{"compound": "shorted capacitor of tetragonal (P4mm) PbTiO3 (001) on SrO-ended SrRuO3(001) and under SrO-ended SrMoO3(001)", "system": "17 cation planes thick, ending in TiO2, cubic perovskite SrRuO3 and cubic perovskite SrMoO3 strained to fit the film, abrupt single-domain model, polarized away from the top interface, planes counted from the interface that the polarization points away from", "method": "r2SCAN+rVV10", "remark": "not checked against measurements", "N(EF) in cation plane 13 [per eV per cation]": 0.18, "N(EF) in cation plane 14 [per eV per cation]": 0.0035, "N(EF) in cation plane 15 [per eV per cation]": 0.41, "N(EF) in cation plane 16 [per eV per cation]": 0.0050, "N(EF) in cation plane 17 [per eV per cation]": 0.29}
{"compound": "short-circuited SrNbO3/KNbO3/SrNbO3 (001) capacitor with a tetragonal P4mm film and SrO-terminated electrodes", "system": "17 cation planes thick, ending in NbO2, cubic perovskite SrNbO3 strained to fit the film, started as one domain, polarity named as it started, planes counted from the interface that the polarization points away from", "method": "r2SCAN+rVV10", "remark": "not checked against measurements; the film split into two opposed domains, so its polarization and field are only means", "N(EF) in cation plane 13 [per eV per cation]": 0.79, "N(EF) in cation plane 14 [per eV per cation]": 0.0098, "N(EF) in cation plane 15 [per eV per cation]": 0.72, "N(EF) in cation plane 16 [per eV per cation]": 0.0076, "N(EF) in cation plane 17 [per eV per cation]": 0.30}